Calculated properties

Crystal	Space group	Method	Result
NiBe3	#11	r²SCAN	bulk modulus 159 GPa
CaNi3O6	Cmmm	r²SCAN	density 5.33 g/cm³; cohesive energy 4.73 eV/atom; states at Fermi level 0.138 per eV per atom